DFT results

Sr$_{2}$OPo (space group P4/nmm, No. 129) by HSE -> lattice constant a 4.833 Å, lattice constant c 9.650 Å, density 5.898 g/cm³, mean distance to the nearest neighbour 2.668 Å, shortest distance between two atoms 2.358 Å
antifluorite magnesium germanide by r²SCAN -> lattice constant a 6.366 Å [measured: a = 6.38 Å (300 K)]